Within r2SCAN+rVV10, an M-phase (P21/c) Hf0.5Zr0.5O2 (010) film with 6 layers of metal ions and vacuum on both sides (cations ordered in alternating Hf and Zr planes, 1 H2O per surface, in-plane cell area 27 Å²) (remark: not checked against measurements; sensitive to the arrangement of H) is found to have a mean cation–anion bond length in cation layer 1 (numbered from the higher-vacuum-level side) of 2.117 Å, a mean cation–anion bond length in cation layer 2 (numbered from the higher-vacuum-level side) of 2.132 Å, a mean cation–anion bond length in cation layer 3 (numbered from the higher-vacuum-level side) of 2.135 Å, a mean cation–anion bond length in cation layer 4 (numbered from the higher-vacuum-level side) of 2.135 Å, a mean cation–anion bond length in cation layer 5 (numbered from the higher-vacuum-level side) of 2.132 Å and a mean cation–anion bond length in cation layer 6 (numbered from the higher-vacuum-level side) of 2.123 Å. an unsupported (001) nanosheet comprising 3 cationic layers of orthorhombic Pca21-HfO2 (polar direction c, 26 Å² surface cell with 1 F⁻ attached to the positive face and 1 O exchanged for F on the negative face) was studied in r2SCAN+rVV10 (remark: not checked against measurements), where its average bond distance in metal layer 1 counting from the positively polarised surface equals 2.063 Å, its average bond distance in metal layer 2 counting from the positively polarised surface equals 2.146 Å and its average bond distance in metal layer 3 counting from the positively polarised surface equals 2.085 Å. an M-phase (P21/c) ZrO2 (011) film with 8 layers of metal ions and vacuum on both sides (surface loading of 1 HF for every 38 Å² of each face) was studied in r2SCAN+rVV10 (remark: not checked against measurements), where its avg. bond length (cation layer no. 1 from the surface, top/bottom avg.) equals 2.092 Å, its avg. bond length (cation layer no. 2 from the surface, top/bottom avg.) equals 2.141 Å, its avg. bond length (cation layer no. 3 from the surface, top/bottom avg.) equals 2.140 Å and its avg. bond length (cation layer no. 4 from the surface, top/bottom avg.) equals 2.141 Å.